Formula; Case; Theory; Remark; Hf 4f7/2 core ionization energy (relative to the vacuum level of the surface with no adsorbate, calibrated using one experimental peak) [eV]
hydroxylated monoclinic HfO₂(001) surface (7.6 bridging OH/nm²); Hf atom (bonded to 3 N and 2 C, and to 2 O of the surface) of intact adsorbed HfCp(NMe2)3, at a coverage of 0.95/nm²; r2SCAN ΔSCF on r2SCAN+rVV10 geometries; "its lab check passed, but had no case like this; partly dissociated, with a bond stretched by over 18%; its calibration, in a metal, may not carry over; at best metastable, as a reacted form is lower; less sure for a transition metal in a compound"; 20.70